Computed values

When the (101̄1) surface plane of Sn₂Mn₃ in No. 166 (d_slab = 8.9 Å) is calculated with DFT (PBEsol) (remark: not the ground state; doubtful: the cells may be in different spin or electronic states, so their differences needn't come from the stated change), the separation of the closest pair of atoms is 2.242 Å.
We ran r2SCAN meta-GGA on In₃Pd₇ in No. 12 and found that its separation of the closest pair of atoms is 2.694 Å.
We ran HSE06 hybrid DFT on InGa2AlSe6 in C2/c and found that its separation of the closest pair of atoms is 2.381 Å.
We ran r2SCAN meta-GGA on Co2Cu5 in C2/m and found that its separation of the closest pair of atoms is 2.443 Å.
We ran HSE06 hybrid DFT on K2SrCd2O4 in C2/m and found that its separation of the closest pair of atoms is 2.088 Å.
When Ag₂Te₃S in No. 9 is calculated with DFT (PBEsol), the separation of the closest pair of atoms is 2.624 Å.
We ran r2SCAN meta-GGA on the (112̄0) surface plane of NiCo₄Fe in No. 156 (d_slab = 6.1 Å) and found that its separation of the closest pair of atoms is 2.349 Å.
We ran DFT (PBEsol) on Co₅Ir in No. 8 and found that its separation of the closest pair of atoms is 2.415 Å.